C₈H₂₀Cl₂N₂O₃Pt (space group P1̄) by r²SCAN+rVV10 => energy above hull 170 meV/atom, cohesive energy 4.14 eV/atom, density 2.37 g/cm³, formation energy with spin-orbit coupling -0.387 eV/atom
MnAgAu (space group I4mm) by DFT-r2SCAN => energy of formation -0.17 eV per atom
cotunnite-type CaF₂ by DFT-r2SCAN => mean Bader basin volume (Ca) 11.1 Å³, mean Bader basin volume (F) 12.9 Å³
LaCo4 (space group I4/mmm) by DFT-r2SCAN => states at the Fermi level 0.67 per eV per atom